First-principles data

compound, space group, method, D(EF) [per eV per atom]
hexagonal InSrGe, P63/mmc, r2SCAN meta-GGA, 0.26
YSc2Rh, Pnma, r2SCAN meta-GGA, 0.93
tetragonal Al3Ga4ZnBa2, P-4m2, r2SCAN meta-GGA, 0.33
triclinic Np2Rb5Cl12, P-1, r²SCAN+U, 0.45
monoclinic Ru6Nb3Ta, P21/m, r2SCAN meta-GGA, 0.58
rhombohedral Hf2MgC, R-3m, r2SCAN meta-GGA, 0.49
tetragonal TiZrSe, P4/nmm, r2SCAN meta-GGA, 0.47
orthorhombic Ir2V3Ti3, Pmm2, r2SCAN meta-GGA, 0.70